{"compound": "tetragonal NbSi₄Ti₄V", "space_group": "P4/m, tetragonal", "method": "GGA-PBEsol", "power reflection coefficient at 589 nm [%]": 51.89, "real part of the complex refractive index at 589 nm": 3.462, "real part of the complex refractive index at 193 nm": 1.945, "extinction coefficient at 193 nm": 2.429}
{"compound": "monoclinic zirconium digermanide", "space_group": "P2₁/m, monoclinic", "method": "GGA-PBEsol", "bulk elastic modulus [GPa]": 120}
{"compound": "orthorhombic Cs₂S₂Se", "space_group": "Cmc2₁, orthorhombic", "method": "r²SCAN", "unit-cell edge length a [Å]": 7.792, "cell parameter along the b axis [Å]": 11.19, "c-axis length [Å]": 8.207}
{"compound": "CuC4N2H4Cl2", "system": "Hg substituting for Cu in a sheet, 1 in 4", "method": "SCAN+rVV10", "M_tot per cell [μB]": 3, "largest on-site spin moment [μB]": 0.624}
{"compound": "trigonal S₅TeTi₃", "space_group": "P3m1, trigonal", "method": "HSE06+D3(BJ)", "density of states within about 0.4 eV of the Fermi energy [states/eV per atom]": 0.222}
{"compound": "tetragonal AgPd₅Y₂", "space_group": "I4/mmm, tetragonal", "system": "neutral Y_Ag center, 32-atom host supercell", "method": "GGA-PBEsol", "density of states within about 0.4 eV of the Fermi energy [states/eV per atom]": 0.279}
{"compound": "tetragonal Al₄Ir₅Zn", "space_group": "P4/mmm, tetragonal", "system": "Ge_Al center (8-fold site), 1/16 substitution", "method": "r2SCAN+SOC", "density of states within about 0.4 eV of the Fermi energy [states/eV per atom]": 0.192}
{"compound": "tetragonal CrIr₄(001) surface", "space_group": "I4/m, tetragonal", "system": "9.4 Å thick layer", "method": "DFT-LDA", "net magnetic moment μ [μ_B/atom]": 0.3}
{"compound": "NbAgGa2", "space_group": "P4/mmm", "system": "Ge substituting for Ga, 1 in 16", "method": "r²SCAN", "density of states within about 0.4 eV of the Fermi energy [states/eV per atom]": 0.306}
{"compound": "tetragonal perovskite strontium hafnate", "system": "Lu_Sr center, 1/6 substitution", "method": "HSE", "remark": "doubtful: the cell's symmetry or starting geometry may have kept it from a lower structure", "substitutional energy [eV]": 2.6}
{"compound": "rock-salt lead sulfide", "measured": "smallest direct gap = 0.41 eV (rocksalt, 300 K)", "method": "GGA-PBEsol", "theoretical E_g (direct) [eV]": 0.194}
{"compound": "cubic AlCoRh₂", "space_group": "Fm3̄m, cubic", "method": "DFT-LDA", "net magnetic moment μ [μ_B/atom]": 0.7}